Ga3PAs2 in C2, (100) slab, 17.8 Å thick / DFT-PBEsol / ionization energy 5.00 eV
SrCuBiS3 in P21/m, (010) slab, 3.9 Å thick / DFT-PBEsol / ionization energy 4.53 eV
Cs2MnBr6 in Fm-3m, (111) slab, 12.2 Å thick / DFT-HSE06 / ionization energy 6.79 eV
rutile-type CaCl2, (101) slab, 3.5 Å thick / vdW-DF / ionization energy 6.55 eV